Simulation summary

compound & space group & case & functional & remark & result \\
\hline
Ag substituting for Sc at the Σ5 (210)[001] symmetric tilt grain boundary in L12 Al3Sc & - & 2.68 solute atoms per nm² & PBEsol + Landauer transport & the same calculation in r2SCAN missed its lab check on pure metals' clean boundaries; may not be converged & solute-induced increase in specific grain boundary resistance 0.86 fΩ m²; specific resistance 2.34 fΩ m²; 1 − T̄ (T̄ = mean electron transmission probability) 57.5 %; Landauer–Büttiker conductance per unit area 0.2458 ×10¹⁵ S/m² \\
rutile stannic oxide & P4₂/mnm & Cu_Sn defect, minimum-energy configuration at every charge state & hybrid DFT (HSE06) & the spin is unsure; not checked against measurements & acceptor ionization energy (-1/0) 0.75 eV; pressure coefficient of the (0/-1) transition level relative to the valence band maximum -2 meV/GPa; ∂(E_CBM − ε(0/-1))/∂P 57 meV/GPa \\
corundum (aluminium oxide) & - & Mg_Al–Hᵢ pair, charge +1, spin 1/2, about C1 symmetry, nucleus: Mg with 6 O at 1.89 to 2.22 Å, part of the defect, 3.34 Å from the atom with the most spin & r2SCAN on HSE06 geometries & this charge is never the stable one; the isotropic part lacks core polarization & isotropic part of the ²⁵Mg hyperfine tensor 0.01 MHz; axial component b of the ²⁵Mg hyperfine tensor (A_∥ = A_iso + 2b) -0.10 MHz \\
InGaZnO₄ (IGZO) & P2/m & W_In–Oᵢ pair, Ga and Zn ordered in rows, charge +3, C1 symmetry, local vibrational mode: the only one found about its light atoms, mainly a stretch of O-O & DFT (r2SCAN) & its lab check passed, but had no case like this; further local modes may be missing & isotopic shift in harmonic frequency when the defect's ¹⁶O is replaced by ¹⁸O -31.6 cm-1; harmonic ¹⁶O → ¹⁸O isotope shift for an O atom 1.43 Å from the defect O atom -23.4 cm-1 \\
ligand-exchange pathway from Ga(C₂H₅)₃ + SiH₂Cl₂ to Ga(C₂H₅)₂Cl + SiH₂ClCH₂CH₃ in the gas phase & - & - & ωB97M-V//ωB97X-D3(BJ) & not checked against measurements & heat of reaction ΔH at 298 K -71.9 kJ mol⁻¹; reaction Gibbs energy Δ_rG at 100 °C and 1 bar -75.8 kJ mol⁻¹; reaction Gibbs energy Δ_rG at 200 °C and 1 bar -77.2 kJ mol⁻¹; reaction Gibbs energy Δ_rG at 300 °C and 1 bar -78.6 kJ mol⁻¹; reaction Gibbs energy Δ_rG at 400 °C and 1 bar -80.1 kJ mol⁻¹ \\
atomic O adsorbed on bare Si0.5Ge0.5(100), with buckled dimers (p(2×2)) & - & surface coverage 0.82 /nm² & rev-vdW-DF2//r2SCAN+rVV10 & the same calculation in r2SCAN+rVV10 missed its lab check; one random arrangement of the alloy; a bond of the surface opens & adsorbate binding energy E_b (more negative = stronger binding) -6.74 eV; adsorption energy relative to ½ O₂ -3.66 eV \\
cyclo[CH2CH2CH2CH2CH2] adsorbed on Ir(111) & - & - & rev-vdW-DF2 & - & ΔZPE_ads -0.08 eV; q_Bader(ads) 0.07 e; change in work function due to adsorption of one adsorbate per 1.03 nm² -0.78 eV; harmonic ν_max of the adsorbate 2998 cm-1 \\
the reaction CHNH* → HCN* + H* on Ni/Si-terminated NiSi(111) & - & - & harmonic transition-state theory on rev-vdW-DF2 & this method missed its lab check on barriers & log10 of the forward rate constant in s⁻¹ at 200 °C 0.3; log10 of the forward rate constant in s⁻¹ at 300 °C 2.7; log10 of the forward rate constant in s⁻¹ at 400 °C 4.4; log10 of the reverse rate coefficient in s⁻¹ per surface site at 300 °C, for unit coverages of the reacting species -0.4 \\
wurtzite AlN with As on 4.17% of the anion sites & - & stress-free, Al48N46As2 cell & hybrid DFT (HSE06) & not checked against measurements & lattice parameter a 3.141 Å; cell parameter c 5.024 Å \\
adsorbate-free m-HfO₂(001) & - & etch step SOCl2(g) → Cl (on 2 Hf) + SOCl (on 2 Hf and 1 O) (SOCl2 breaking its S-Cl bond), surface unit cell of 1.06 nm² & rev-vdW-DF2//r2SCAN+rVV10 & not checked against measurements; the surface is metastable, as it has a lower form & adsorption energy before reaction (negative if bound) -1.21 eV; reaction energy referenced to the separated reactants -2.72 eV \\
zincblende silicon carbide & - & W_Si defect, minimum-energy configuration at every charge state & hybrid DFT (HSE06) & not checked against measurements & change in defect formation energy at -1.5% volumetric strain under hydrostatic deformation, charge state +2, Fermi level at the VBM 123 meV; change in defect formation energy at +1.5% volumetric strain under hydrostatic deformation, charge state +2, Fermi level at the VBM -118 meV; strain-induced change in formation energy of the defect in charge state +2 with the Fermi level at the valence band maximum, most favourable orientation, (001) biaxial strain of -2% 371 meV; strain-induced change in formation energy of the defect in charge state +2 with the Fermi level at the valence band maximum, most favourable orientation, (001) biaxial strain of +2% 77 meV; change in defect formation energy at -1% strain under uniaxial stress along [110] for charge state +2, most favorable orientation, Fermi level at the VBM 191 meV; change in defect formation energy at +1% strain under uniaxial stress along [110] for charge state +2, most favorable orientation, Fermi level at the VBM 21 meV \\
alpha-quartz SiO2 & P3221 & N on O's site next to interstitial H, charge +1, spin 1/2, about C1 symmetry & r2SCAN on HSE06 geometries & - & summed spin population Σρ(H) 0.04 electrons; summed spin population Σρ(N) 0.79 electrons; summed spin population Σρ(O) 0.19 electrons; summed spin population Σρ(Si) -0.02 electrons \\
ZnO, layered hexagonal structure, planar layers (constrained) & - & wz (0001) in-plane lattice, ε_∥ = -1% & r2SCAN+rVV10 & - & unit-cell volume per cation site 21.65 Å³; c-to-a ratio 1.536; in-plane film stress, averaged over the two in-plane directions (tensile > 0) -26.8 GPa \\
Si dangling bond back-bonded to two Si and one O near the HfO₂/Si(001) interface & - & 0.4 Å into the Si from interface 1, the upper (001) face of Si against HfO2, total charge 0, reaction: Si• + HF → Si-F + H & HISS & one path at one site in one model; the released atom ends up bonded, not free; an end point may not be fully relaxed; not checked against measurements & ΔE_FS vs. DB⁰ + HF(g) -0.91 eV; reaction energy ΔE_r with non-interacting reactants and non-interacting products -0.27 eV \\
bare Cu(111) & - & reaction Hf(NMe2)4 → C8H23HfN4* + H* (by C-H scission; Hf(NMe2)4 = tetrakis(dimethylamido)hafnium) at a full inhibitor layer of CF3COOH (bound by CF3COOH → C2O2F3* + ½ H2; 6.1 per nm²), less one molecule per cell,, 1.48 nm² cell & r2SCAN+rVV10 & - & Bader charge on the reacting Cu atom in the transition state 0.06 e; Bader charge on the reacting C atom in the transition state 0.62 e; Bader charge on the reacting H atom in the transition state -0.17 e \\
W (tungsten) & Im3̄m & Hᵢ defect, most favorable position, H 4-fold coordinated by W, with respect to H in gaseous H₂ & PBEsol on rescaled r2SCAN geometries & - & solution energy without ZPE correction 0.80 eV; E_sol incl. r2SCAN ZPE 0.93 eV \\
isolated system of one neutral silver atom and one neutral tellurium atom & - & lowest electronic state found, classical scattering, repulsive part of the potential, Ag projectile on a stationary Te target, lab-frame energy & scalar-relativistic r2SCAN & not checked against measurements & nuclear stopping cross section at 185 eV 492 eV Å²; nuclear stopping cross section at 554 eV 977 eV Å²; nuclear stopping cross section at 1845 eV 1840 eV Å²; nuclear stopping cross section at 5536 eV 3000 eV Å² \\
w-CoO(0001) with a bridging OH density of 5.7 × 10¹⁴ cm⁻² (Co native oxide model) & - & reaction [C4H9S]* + MoCl5 → Cl* + [C4H9S]MoCl4 at a full inhibitor layer of butanethiol (bound by BuSH + OH* → C4H9S* + H2O; 5.7 per nm²), in-plane cell area 1.40 nm², pressure of the gas 10 Pa & transition-state theory on HSE06-D3(BJ)//r2SCAN+rVV10 & not checked against measurements; a higher saddle may lie on the way; from a constrained structure, not a true saddle; in the adsorbed product the ligand only bridges to the surface; its electronic state is in doubt; other bonds change too; with estimated vibrations & log10 of the backward rate constant (s⁻¹) at 400 °C 10.0 \\
the reaction 2 NH* → NH2* + N* on Hf/N-terminated HfN(100) & - & - & harmonic transition-state theory on RPBE//rev-vdW-DF2 & the program warned about an electronic state & log10 of the reverse rate coefficient in s⁻¹ per surface site at 300 °C, for unit coverages of the reacting species 10.8 \\
single Pb adatom on a free-standing pristine 1H-WSe₂ monolayer & - & initial adsorption site, periodic layer of 81 atoms per supercell & HSE06+rVV10 on r2SCAN+rVV10 geometries & - & ε_HOMO relative to E_vac on the atom's side -4.47 eV; lowest unoccupied molecular orbital (LUMO) energy with respect to the vacuum on the atom's side of the sheet -3.44 eV \\
the gas-phase dissociative ionization e⁻ + SnCl2(SMe2) → SnCl2⁺ + Me2S + 2 e⁻ & - & - & B2GP-PLYP-D3(BJ)//ωB97X-D3(BJ) & not checked against measurements & E_th (thermochemical, 0 K) 10.89 eV \\
gas-phase reaction between RhF₆ and CH₃ yielding RhF₅ and CH₃F by abstraction & - & - & PW6B95-D3(BJ)//ωB97X-D3(BJ) & the same calculation in ωB97M-V missed its lab check on transition metals' reaction enthalpies & heat of reaction ΔH at 298 K -294.3 kJ mol⁻¹ \\
bare TiN(100) & - & reaction [CH3O]* + Ru(PhEt)(Et-chd) → [CH3O]Ru(PhEt)* + Et-chd (Ru(PhEt)(Et-chd) = (1-ethyl-1,4-cyclohexadiene)(ethylbenzene)ruthenium) at a full inhibitor layer of trimethoxy(propyl)silane (bound by Si(nPr)(OMe)3 → SiC5H13O2* + CH3O*; 1.7 per nm²), less one molecule per cell,, 1.78 nm² cell, gas at 10 Pa & transition-state theory on optB88-vdW//r2SCAN+rVV10 & not checked against measurements; a spectator ligand has slipped on or left its metal; from a constrained structure, not a true saddle; the separated products may be too high; with estimated vibrations & log10 of the net rate per site in s⁻¹ at 150 °C, for this reaction in the absence of competing ones -24.2; log10 of the net rate per site in s⁻¹ at 250 °C, for this reaction in the absence of competing ones -19.4; log10 of the net rate per site in s⁻¹ at 350 °C, for this reaction in the absence of competing ones -16.3 \\
aqueous conversion of [Mn(C2H3O2)(H2O)4]⁺ (distorted octahedral, sextet, ligand bound by 2 carboxyl O) to [Mn(C2H3O2)(H2O)3]⁺ (trigonal bipyramidal, sextet, ligand bound by 2 carboxyl O) & - & balanced by liquid water; ligand, in any protonation state: acetate & PBE0-D3(BJ)/SMD//B3LYP-D4 with no outer waters & not checked against measurements & ΔG°(25 °C) 12.5 kJ mol⁻¹ \\